Computed values

rutile SnO2(110) after hydroxylation to 4.7 terminal and 4.7 bridging OH per nm² and Br exchange of 9.3 OH per nm², reaction OH(surface) + 1/2 Br2(g) → Br(surface) + 1/2 O2(g) + 1/2 H2(g), 1.29 nm² surface cell by rev-vdW-DF2//r²SCAN+rVV10 (remark: not checked against measurements; sensitive to the slab's thickness) => mean energy change of the reaction on going from zero to this coverage 2.08 eV
initially bare tetragonal SrTiO3(001), TiO2-ended, after replacing 9.9 O per nm² by 2 F each, reaction O(surface) + 2 HF(g) → 2 F(surface) + H2O(g), 1.21 nm² cell by rev-vdW-DF2//r²SCAN+rVV10 (remark: not checked against measurements; a rebuilt layer, which a real surface needn't reach; the slab may be too thin) => mean energy change of the reaction on going from zero to this coverage -1.95 eV, ΔEr averaged over the coverage interval starting at 7.4 nm⁻² and ending at this coverage -1.90 eV
initially bare α-Al2O3(1-102), after replacing 0.8 O per nm² by 2 Cl each, reaction O(surface) + Cl2(g) → 2 Cl(surface) + 1/2 O2(g), 1.22 nm² cell by HSE06//r²SCAN+rVV10 (remark: not checked against measurements) => mean energy change of the reaction on going from zero to this coverage -0.24 eV
H-terminated Ge(100)-(2×1), one H per dimer atom, after substituting F for 6.3 H per nm², reaction H(surface) + 1/2 F2(g) → F(surface) + 1/2 H2(g), 1.28 nm² surface cell by rev-vdW-DF2//r²SCAN+rVV10 (remark: r2SCAN+rVV10 missed its lab check on metals) => mean energy change of the reaction on going from zero to this coverage -2.99 eV
initially clean AlN(10-10) after adsorption of 2.2 Cl atoms per nm², reaction HCl(g) → Cl(surface) + 1/2 H2(g), 0.93 nm² surface cell by HSE06//r²SCAN+rVV10 (remark: not checked against measurements) => mean energy change of the reaction on going from zero to this coverage -0.79 eV
F-adsorbed Si(111) (θ = 15.6 F/nm², clean starting surface: 2×2 with adatoms and rest atoms), reaction 1/2 F2(g) → F(surface), 1.53 nm² surface cell by rev-vdW-DF2//r²SCAN+rVV10 (remark: r2SCAN+rVV10 missed its lab check on metals; a rebuilt layer, which a real surface needn't reach) => mean energy change of the reaction on going from zero to this coverage -4.21 eV, ΔEr averaged over the coverage interval starting at 11.7 nm⁻² and ending at this coverage -3.55 eV
initially bare Si-Co-Si-trilayer-terminated CoSi2(111) after adsorption of 12.8 Br per nm², reaction Br(g) → Br(surface), 1.10 nm² surface cell by rev-vdW-DF2//r²SCAN+rVV10 (remark: not checked against measurements; a rebuilt layer, which a real surface needn't reach) => mean energy change of the reaction on going from zero to this coverage -2.56 eV
H-covered Nb(110) at a coverage of 3.3 H atoms/nm², starting from the clean surface, reaction 1/2 H2(g) → H(surface), 0.92 nm² surface cell by rev-vdW-DF2//r²SCAN+rVV10 (remark: r2SCAN+rVV10 missed its lab check) => mean energy change of the reaction on going from zero to this coverage -0.95 eV, ΔEr averaged over the coverage interval starting at 1.1 nm⁻² and ending at this coverage -0.95 eV
hexagonal La2O3(0001), initially bare, with 7.5 O per nm² each replaced by 2 F, reaction O(surface) + F2(g) → 2 F(surface) + 1/2 O2(g), 1.20 nm² surface cell by RPBE//r²SCAN+rVV10 (remark: not checked against measurements; a rebuilt layer, which a real surface needn't reach) => mean energy change of the reaction on going from zero to this coverage -5.90 eV
initially bare anatase TiO2(001) surface at an adsorbed HCl coverage of 7.0 nm⁻², reaction HCl(g) → HCl(surface, split or whole), 1.28 nm² surface cell by HSE06//r²SCAN+rVV10 (remark: not checked against measurements; a rebuilt layer, which a real surface needn't reach; the starting surface has a lower form) => mean energy change of the reaction on going from zero to this coverage -1.04 eV, ΔEr averaged over the coverage interval starting at 5.5 nm⁻² and ending at this coverage -0.20 eV
(111) surface of cubic bixbyite Y2O3, initially clean, following adsorption of 0.5 HBr nm⁻², reaction HBr(g) → HBr(surface, split or whole), 1.94 nm² surface cell by HSE06//r²SCAN+rVV10 (remark: not checked against measurements) => mean energy change of the reaction on going from zero to this coverage -3.36 eV
initially bare 4H-SiC(11-20), after adsorbing 7.5 I per nm², reaction HI(g) → I(surface) + 1/2 H2(g), 1.07 nm² cell by rev-vdW-DF2//r²SCAN+rVV10 (remark: r2SCAN+rVV10 missed its lab check on metals) => mean energy change of the reaction on going from zero to this coverage -1.11 eV
restructured C54 TiSi2(001) with 3.8 O nm⁻² adsorbed on the initially bare surface, reaction O(g) → O(surface), 1.57 nm² surface cell by r²SCAN+rVV10 (remark: not checked against measurements; a rebuilt layer, which a real surface needn't reach) => mean energy change of the reaction on going from zero to this coverage -7.08 eV
N-covered Mo(211) at a coverage of 6.2 N atoms/nm², starting from the clean surface, reaction 1/2 N2(g) → N(surface), 0.97 nm² surface cell by RPBE//r²SCAN+rVV10 (remark: r2SCAN+rVV10 missed its lab check; r2SCAN+rVV10's magnetism here may be an artefact) => mean energy change of the reaction on going from zero to this coverage -1.13 eV, ΔEr averaged over the coverage interval starting at 4.1 nm⁻² and ending at this coverage -1.03 eV
initially bare GaN(10-10), after adsorbing 6.1 H per nm², reaction 1/2 H2(g) → H(surface), 0.99 nm² cell by HSE06//r²SCAN+rVV10 (remark: not checked against measurements) => mean energy change of the reaction on going from zero to this coverage -0.97 eV, ΔEr averaged over the coverage interval starting at 4.1 nm⁻² and ending at this coverage -0.88 eV
initially clean In0.5Ga0.5As(110) after adsorption of 5.5 Cl atoms per nm², reaction HCl(g) → Cl(surface) + 1/2 H2(g), 1.46 nm² surface cell by rev-vdW-DF2//r²SCAN+rVV10 (remark: r2SCAN+rVV10 missed its lab check on metals; a rebuilt layer, which a real surface needn't reach; the alloy is an ordered stand-in) => mean energy change of the reaction on going from zero to this coverage -0.91 eV
W(110) precovered with 0.5 ML O in threefold hollow sites (2×1), with 21.2 F/nm² then adsorbed, reaction HF(g) → F(surface) + 1/2 H2(g), 1.13 nm² surface cell by RPBE//r²SCAN+rVV10 (remark: r2SCAN+rVV10 missed its lab check; a rebuilt layer, which a real surface needn't reach) => mean energy change of the reaction on going from zero to this coverage -0.30 eV
(010) surface of α-MoO3 with 7.0 HF per nm² adsorbed on the clean surface, reaction HF(g) → HF(surface, split or whole), 1.29 nm² surface cell by HSE06//r²SCAN+rVV10 (remark: not checked against measurements; a rebuilt layer, which a real surface needn't reach; the slab may be too thin) => mean energy change of the reaction on going from zero to this coverage -0.43 eV, ΔEr averaged over the coverage interval starting at 5.4 nm⁻² and ending at this coverage -0.49 eV
F-covered Ir(100) at a coverage of 27.2 F atoms/nm², starting from the clean surface, reaction F(g) → F(surface), 1.18 nm² surface cell by r²SCAN+rVV10 (remark: this method missed its lab check; a rebuilt layer, which a real surface needn't reach) => mean energy change of the reaction on going from zero to this coverage -3.17 eV
O-covered Ag(111) at a coverage of 10.4 O atoms/nm², starting from the clean surface, reaction 1/2 O2(g) → O(surface), 0.86 nm² surface cell by rev-vdW-DF2//r²SCAN+rVV10 (remark: r2SCAN+rVV10 missed its lab check; a rebuilt layer, which a real surface needn't reach) => mean energy change of the reaction on going from zero to this coverage -0.44 eV, ΔEr averaged over the coverage interval starting at 7.0 nm⁻² and ending at this coverage -0.33 eV
H-covered Ru(10-10) at a coverage of 1.1 H atoms/nm², starting from the clean surface, reaction 1/2 H2(g) → H(surface), 0.92 nm² surface cell by rev-vdW-DF2//r²SCAN+rVV10 (remark: r2SCAN+rVV10 missed its lab check; r2SCAN+rVV10's magnetism here may be an artefact) => mean energy change of the reaction on going from zero to this coverage -0.55 eV
initially clean GaAs(110) after adsorption of 8.9 Br atoms per nm², reaction 1/2 Br2(g) → Br(surface), 1.35 nm² surface cell by rev-vdW-DF2//r²SCAN+rVV10 (remark: r2SCAN+rVV10 missed its lab check on metals; a rebuilt layer, which a real surface needn't reach) => mean energy change of the reaction on going from zero to this coverage -1.39 eV, ΔEr averaged over the coverage interval starting at 5.9 nm⁻² and ending at this coverage -1.04 eV
α-quartz SiO2(10-10) with 7.6 vicinal silanols per nm², after replacing 0.8 OH per nm² by Cl, reaction OH(surface) + 1/2 Cl2(g) → Cl(surface) + 1/2 O2(g) + 1/2 H2(g), 1.31 nm² cell by HSE06//r²SCAN+rVV10 (remark: not checked against measurements) => mean energy change of the reaction on going from zero to this coverage 2.21 eV
reconstructed, initially clean β-Si3N4(0001) surface with 12.0 adsorbed Cl atoms per nm², reaction Cl(g) → Cl(surface), 1.50 nm² surface cell by HSE06//r²SCAN+rVV10 (remark: not checked against measurements; a rebuilt layer, which a real surface needn't reach; its edge-sharing tetrahedra may be unusually reactive) => mean energy change of the reaction on going from zero to this coverage -2.69 eV
otherwise bare NiSi(010) slab (Pnma, with b the smallest lattice parameter) carrying 28.3 O adatoms per nm², reaction 1/2 O2(g) → O(surface), 1.13 nm² surface cell by rev-vdW-DF2//r²SCAN+rVV10 (remark: not checked against measurements; a rebuilt layer, which a real surface needn't reach; r2SCAN+rVV10's magnetism here may be an artefact; the starting surface has a lower form) => mean energy change of the reaction on going from zero to this coverage -3.80 eV, ΔEr averaged over the coverage interval starting at 21.3 nm⁻² and ending at this coverage -3.69 eV
diamond(100)-(2×1), with one H on each dimer atom, after replacing 15.8 H per nm² by F, reaction H(surface) + 1/2 F2(g) → F(surface) + 1/2 H2(g), 1.01 nm² surface cell by r²SCAN+rVV10 (remark: this method missed its lab check on metals) => mean energy change of the reaction on going from zero to this coverage -1.81 eV
rearranged form of fluorinated wurtzite ZnO(10-10), with F, after replacing 4.5 O per nm² by 2 F each, reaction O(surface) + 2 HF(g) → 2 F(surface) + H2O(g), 1.34 nm² cell by RPBE//r²SCAN+rVV10 (remark: not checked against measurements; a rebuilt layer, which a real surface needn't reach) => mean energy change of the reaction on going from zero to this coverage -0.26 eV, ΔEr averaged over the coverage interval starting at 3.0 nm⁻² and ending at this coverage -0.24 eV
Cl-covered Ta(110) at a coverage of 9.8 Cl atoms/nm², starting from the clean surface, reaction 1/2 Cl2(g) → Cl(surface), 0.92 nm² surface cell by r²SCAN+rVV10 (remark: this method missed its lab check) => mean energy change of the reaction on going from zero to this coverage -3.40 eV, ΔEr averaged over the coverage interval starting at 6.5 nm⁻² and ending at this coverage -2.91 eV
1L MoS2, adsorbed hydrogen at an areal density of 1.4 atoms/nm², reaction H(g) → H(surface), 1.40 nm² surface cell by HSE06//r²SCAN+rVV10 (remark: not checked against measurements) => mean energy change of the reaction on going from zero to this coverage -0.93 eV
initially bare Pd(111), after adsorbing 22.9 O per nm², reaction O(g) → O(surface), 0.79 nm² cell by RPBE//r²SCAN+rVV10 (remark: r2SCAN+rVV10 missed its lab check; a rebuilt layer, which a real surface needn't reach; its electronic state is in doubt; r2SCAN+rVV10's magnetism here may be an artefact) => mean energy change of the reaction on going from zero to this coverage -3.21 eV
Cl-covered Au(111) at a coverage of 1.1 Cl atoms/nm², starting from the clean surface, reaction HCl(g) → Cl(surface) + 1/2 H2(g), 0.87 nm² surface cell by r²SCAN+rVV10 (remark: this method missed its lab check) => mean energy change of the reaction on going from zero to this coverage -0.38 eV
initially clean InP(110) after adsorption of 10.9 Cl atoms per nm², reaction HCl(g) → Cl(surface) + 1/2 H2(g), 1.47 nm² surface cell by HSE06//r²SCAN+rVV10 (remark: r2SCAN+rVV10 missed its lab check on metals; a rebuilt layer, which a real surface needn't reach) => mean energy change of the reaction on going from zero to this coverage -0.52 eV